Computed values

Task: estimate the PBEsol on HSE06 geometries result for an aluminum–vacancy defect pair (Al_{Hf}–V_{O}) in HfO₂ (No. 29) (charge 0, spin 1/2, on the O site with 4 Hf at a mean 2.18 Å, about C1 symmetry, nucleus: Hf with 6 O at 2.03 to 2.25 Å, 3.42 Å from the atom with the most spin) (remark: the electron may be partly the host's own).
Answer: Voronoi spin population of the atom 0.143 electrons